{"compound": "hexagonal Y₈RhIn₃", "space_group": "#186", "method": "r2SCAN", "Y 4d partial density of states at the Fermi level per eV per Y atom": 0.13, "Rh 4d partial density of states at the Fermi level per eV per Rh atom": 0.033, "In 5s partial density of states at the Fermi level per eV per In atom": 0.004, "In 5p partial density of states at the Fermi level per eV per In atom": 0.052}
{"compound": "W4Cr", "space_group": "I4/m", "method": "r2SCAN", "W 5d partial density of states at the Fermi level per eV per W atom": 0.33, "Cr 3d partial density of states at the Fermi level per eV per Cr atom": 0.66}
{"compound": "orthorhombic CuMgO₂", "space_group": "#65", "method": "r2SCAN+U", "Cu 3d partial density of states at the Fermi level per eV per Cu atom": 0.30, "O 2p partial density of states at the Fermi level per eV per O atom": 0.28}
{"compound": "Sc2NbZn6", "space_group": "P6/mmm", "method": "r2SCAN", "Sc 3d partial density of states at the Fermi level per eV per Sc atom": 1.13, "Nb 4d partial density of states at the Fermi level per eV per Nb atom": 0.98, "Zn 3d partial density of states at the Fermi level per eV per Zn atom": 0.018}
{"compound": "orthorhombic La₃Cu₂Sn₃", "space_group": "#63", "method": "r2SCAN", "La 5d partial density of states at the Fermi level per eV per La atom": 0.75, "La 4f partial density of states at the Fermi level per eV per La atom": 0.066, "Cu 3d partial density of states at the Fermi level per eV per Cu atom": 0.095, "Sn 5s partial density of states at the Fermi level per eV per Sn atom": 0.021, "Sn 5p partial density of states at the Fermi level per eV per Sn atom": 0.28}
{"compound": "rhombohedral La₂ZrCo₉", "space_group": "#166", "method": "r2SCAN", "La 5d partial density of states at the Fermi level per eV per La atom": 0.41, "La 4f partial density of states at the Fermi level per eV per La atom": 0.11, "Zr 4d partial density of states at the Fermi level per eV per Zr atom": 0.66, "Co 3d partial density of states at the Fermi level per eV per Co atom": 0.94}
{"compound": "tetragonal ZrNbC₂", "space_group": "#123", "method": "r2SCAN", "Zr 4d partial density of states at the Fermi level per eV per Zr atom": 0.28, "Nb 4d partial density of states at the Fermi level per eV per Nb atom": 0.51, "C 2p partial density of states at the Fermi level per eV per C atom": 0.17}
{"compound": "monoclinic K₃Pu₂HfSe₆", "space_group": "#12", "method": "r2SCAN+rVV10", "Pu 6d partial density of states at the Fermi level per eV per Pu atom": 0.25, "Pu 5f partial density of states at the Fermi level per eV per Pu atom": 2.63, "Hf 5d partial density of states at the Fermi level per eV per Hf atom": 0.75, "Se 4p partial density of states at the Fermi level per eV per Se atom": 0.038}